First-principles data

amorphous Ga-Zn-O with Ga:Zn = 1:2, Zn atom (neighbours O at 1.91, 1.97, 2.06, 2.10 and 2.47 Å; nearest metal Zn at 2.91 Å; 3.53 Å from the defect) at interstitial H (charge 0; as H on metal; nearest metals Zn at 1.9 Å, Zn at 1.9 Å, Zn at 2.8 Å, Ga at 2.9 Å and Ga at 3.4 Å)
functional: LAK on r²SCAN geometries
remark: a learned potential made the glass; the structure isn't a minimum in HSE06; this form is never the stable one in HSE06
net s spin on the atom (in its PAW sphere): -0.001 electrons
net p spin on the atom (in its PAW sphere): 0.000 electrons
net d spin on the atom (in its PAW sphere): 0.004 electrons

Ti at the Σ5 (310)[001] symmetric tilt grain boundary in fcc Rh, substituting for Rh 2.3 Å from the boundary plane, one solute atom per 0.91 nm²
functional: r²SCAN
remark: this method missed its lab check
segregation energy from a substitutional site in bulk Rh (negative if bound): -0.08 eV

rock-salt TiN [Fm-3m], Mn on Ti's site
functional: GGA-PBEsol
remark: energies and stresses disagree on it; not checked against measurements
relaxation volume: -0.3 Å³

sulfur grain boundary diffusion in fcc copper at the Σ9 (221)[1-10] symmetric tilt GB
functional: RPBE
remark: the same calculation in r2SCAN missed its lab check
energy of the substitutional S above the most stable state of S there: 0.00 eV
energy of the pair of substitutional S and a vacancy on Cu sites above the most stable state of S there: 0.29 eV
energy of the S interstitial or interstitialcy above the most stable state of S there: 0.25 eV

polar orthorhombic (Pca21) Hf0.5Zr0.5O2 with La on 12.5% of the cation sites and compensating vacancies on 3.12% of the O sites, (111) film at 0% biaxial strain, one quasi-random Hf14Zr14La4O62 cell
functional: r²SCAN+rVV10
mean Bader charge of La: 2.15 e
mean Bader charge of Hf: 2.73 e
mean Bader charge of Zr: 2.67 e
mean Bader charge of O: -1.36 e

loss of one Si atom from adsorbed SiN(CH3)2 to the Mo(321) surface, leaving N(CH3)2* and Si*
functional: harmonic transition-state theory on optB88-vdW//rev-vdW-DF2
remark: the same calculation in rev-vdW-DF2 missed its lab check on barriers
log10 of the forward rate constant in s⁻¹ (200 °C): 9.1
log10 of the forward rate constant in s⁻¹ (300 °C): 9.9
log10 of the forward rate constant in s⁻¹ (400 °C): 10.4
log10 of the backward rate constant in s⁻¹ (300 °C, per site at unit coverages): 1.9

Si–Si bond rupture on H₂O attack in aqueous medium (silicon represented by the cluster Si(SiH3)2(OH)–SiH3), +4 explicit H2O, pure H2O, associative
functional: ωB97M-V/C-PCM//B3LYP-D4
remark: this method missed its lab check
Gibbs energy barrier at 25 °C (largest rise from the reactants or any minimum reached first): 113.5 kJ/mol
log10 of the Eyring rate per bond in s⁻¹ (25 °C, in pure water): -7.1

unimolecular decomposition MoOClI⁻ → O + MoClI⁻ in vacuum
functional: ωB97M-V//ωB97X-D3(BJ)
remark: not checked against measurements
dissociation energy at 0 K: 6.19 eV

VSi2 [No. 180], randomly distributed Si vacancies, defect-to-lattice-site ratio 5.8:100, corresponding to 9% of the silicon positions
functional: GGA-PBEsol
density: 4.60 g/cm³
volume change from the perfect crystal with as many sites (uncertain by 0.5 points or more): -1.3 %

NiSi2, close-packed A-step edge (square microfacet) on the (111) face, CaF2-type, no reconstruction, vicinal (335) with 12.1 Å wide terraces ending in a complete Si-Ni-Si trilayer, step one trilayer high, 2nd-lowest-energy edge (PBEsol, mid-range μ), minimum edge CN = 5 on Si, +1 Si per period vs. bulk plus terraces, at the Si site with CN = 8 (r_cut = 2.80 Å)
functional: GGA-PBEsol
outward displacement from the bulk site (normal to the vicinal surface): 0.09 Å
mean change in its bond lengths from the bulk: 0.5 %

the gas-phase reaction SiMe(OMe)3 + HF → SiMeF(OMe)2 + MeOH
functional: transition-state theory on ωB97M(2)//PBE0-D3(BJ)
remark: not checked against measurements; the barrier from the reactants' complex may be much higher
log10 of the rate per molecule in s⁻¹ under 100 Pa of the co-reactant (200 °C): -4.4
log10 of the rate per molecule in s⁻¹ under 100 Pa of the co-reactant (300 °C): -3.3
log10 of the rate per molecule in s⁻¹ under 100 Pa of the co-reactant (400 °C): -2.5

the gas-phase dissociative electron attachment e⁻ + SiCl(OMe)2 → SiCl(OMe)⁻ + OCH3
functional: ωB97M-V//ωB97X-D3(BJ)
remark: not checked against measurements
thermochemical threshold energy at 0 K: 2.33 eV